First-principles data

F_O defect in a-In-Zn-O (In/Zn = 1/1), four-coordinate oxygen site, bonds before substitution 1.93, 1.95 and 2.18 Å to Zn and 2.05 Å to In, ε<sub>F</sub> at the CBM, ½F<sub>2</sub> and ½O<sub>2</sub> as references | HSE06 (relaxed in HSE06) (remark: a learned potential made the glass; not checked against measurements; one site in one model) | formation energy (charge +1): -1.21 eV
substitutional nitrogen impurity (N_O) in amorphous InGaZnO<sub>4</sub> prepared by melt quenching at 270 K/ps, O site originally coordinated by two Ga (1.90, 2.04 Å) and two In (2.12, 2.30 Å), Fermi level at the CBM, relative to ½N<sub>2</sub> and ½O<sub>2</sub> | HISS (remark: a learned potential made the glass; not checked against measurements, and a related check on crystals missed; one site in one model) | formation energy (charge +1): 5.62 eV | formation energy (charge -1): 3.84 eV
an O vacancy near the interface of amorphous Al2O3 on β-Ga2O3(-201), 1.0 Å into the amorphous Al2O3 from interface 2, at a site bonded to 3 Al, Fermi level at the VBM of β-Ga2O3, against O2 molecules | HSE06 hybrid DFT (remark: one site in one model; not checked against measurements) | formation energy (charge +1): 2.47 eV | formation energy (charge 0): 6.50 eV
CH<sub>2</sub>CHCHCH<sub>2</sub>O on Ir(211) | RPBE//rev-vdW-DF2 (remark: the same calculation in rev-vdW-DF2 missed its lab check) | formation energy (against CH4(g), H2O(g) and H2(g)): 3.68 eV
cubic Cu (Fm-3m, #225), interstitial Cu, Cu-Cu dumbbell on the Cu site, approximately along ⟨100⟩ | DFT (PBEsol) (remark: not checked against measurements) | formation energy: 3.45 eV
N_O defect in a-In-Zn-O (In/Zn = 2/1), at an O site originally bonded to Zn at 1.87 Å, In at 2.04 Å, Zn at 2.05 Å, Fermi level at the conduction band minimum, against ½N2 and ½O2 | r2SCAN meta-GGA (remark: a learned potential made the glass; not checked against measurements, and a related check on crystals missed; a single hole may be bound too weakly; one site in one model) | formation energy (charge 0): 4.39 eV
CH<sub>3</sub>N adsorbed at the (011) face of PtSi with Si termination (axis convention b < a < c) | rev-vdW-DF2 (remark: this method missed its lab check; the surface itself rearranges) | formation energy (against CH4(g), NH3(g) and H2(g)): 1.00 eV
P2 adsorbed on RhAl(110) exposing both Al and Rh atoms | rev-vdW-DF2 (remark: this method missed its lab check; an adsorbate's atoms are at most weakly bonded to each other) | formation energy (against PH3(g) and H2(g)): -2.07 eV
NiH(tmeda)Cl adsorbed on Ni(111), tmeda: tetramethylethylenediamine | r2SCAN+rVV10//rev-vdW-DF2 (remark: the same calculation in rev-vdW-DF2 missed its lab check; some starts fell apart, so it may be short-lived) | formation energy (against Ni(s), CH4(g), NH3(g), HCl(g) and H2(g)): 2.71 eV
adsorbed TiCl<sub>2</sub> on Si–Ti-terminated C54-TiSi<sub>2</sub>(131) (lattice constants ordered a < b < c) | RPBE//rev-vdW-DF2 (remark: the same calculation in rev-vdW-DF2 missed its lab check) | formation energy (against Ti(s), HCl(g) and H2(g)): -4.47 eV
tmm adsorbed on Ru(10-11), tmm: trimethylenemethane | optB88-vdW//rev-vdW-DF2 (remark: the same calculation in rev-vdW-DF2 missed its lab check) | formation energy (against CH4(g) and H2(g)): 2.12 eV
cyclo[C(CC)CCH(O)CCHCH] surface species on molybdenum (111) | RPBE//rev-vdW-DF2 (remark: the same calculation in rev-vdW-DF2 missed its lab check) | formation energy (against CH4(g), H2O(g) and H2(g)): 10.77 eV
amorphous Ga<sub>2</sub>O<sub>3</sub> with one O atom replaced by N, for E<sub>F</sub> at the conduction band minimum and ½N<sub>2</sub> and ½O<sub>2</sub> reservoirs, at the oxygen site formerly bound to gallium at 1.83, 1.93 and 1.95 Å | HSE06 hybrid DFT (remark: a learned potential made the glass; not checked against measurements, and a related check on crystals missed; a single hole may be bound too weakly; one site in one model) | formation energy (charge 0): 4.73 eV
O_i in a-In-Zn-O (In:Zn = 1:5), at a site where it rests at charge 0 as a peroxide ion, with O bonded to Zn at 1.96 Å, Zn at 2.01 Å, Zn at 2.17 Å, and O bonded to Zn at 2.05 Å, In at 2.20 Å, Fermi level at the conduction band minimum, against ½O2 | r2SCAN meta-GGA (remark: a learned potential made the glass; not checked against measurements, and a related check on crystals missed; one site in one model) | formation energy (charge 0): 0.97 eV | formation energy (charge -2): 0.00 eV
CH3N adsorbed on Si-terminated TiSi(210) (axes b < c < a) | r2SCAN+rVV10//rev-vdW-DF2 (remark: the same calculation in rev-vdW-DF2 missed its lab check) | formation energy (against CH4(g), NH3(g) and H2(g)): 0.01 eV
ring-C6 adsorbed on Al-terminated γ-TiAl(110), ring-C6: a ring of bare carbon atoms | RPBE//rev-vdW-DF2 (remark: the same calculation in rev-vdW-DF2 missed its lab check; the surface itself rearranges) | formation energy (against CH4(g) and H2(g)): 11.68 eV